InAl3As4 (space group P-43m, cubic), carbon at an interstitial site, ordered alloy by DFT-HSE06 → distance from the C atom to its nearest neighbour, Al (charge +1) 1.88 Å, distance from the C atom to its nearest neighbour, As (charge 0) 1.93 Å, distance from the C atom to its nearest neighbour, Al (charge -1) 1.91 Å, distance from the C atom to its nearest neighbour, Al (charge -2) 1.92 Å